DFT results

- N-on-O substitutional defect near the amorphous Al2O3/amorphous InGaZnO4 heterointerface, a-InGaZnO4 side of interface 2, d = 2.7 Å: TASK (remark: one site in one model; includes a wider rearrangement of the stack; the same calculation in HSE06 missed its lab check) transition level above valence band of amorphous InGaZnO4 (+2/-1) 1.02 eV
- W_Ga + H near the interface of amorphous SiO2 on amorphous InGaZnO4, a-InGaZnO4 side of interface 1, d = 2.7 Å: TASK (remark: one site in one model; a metastable level in HSE06; the glass itself may hold the carrier; the passivant doesn't stay bonded at the defect; includes a wider rearrangement of the stack; an unsure charge correction; its depth differs with its charge; the same calculation in HSE06 missed its lab check) transition level above valence band of amorphous InGaZnO4 (+4/+2) 2.30 eV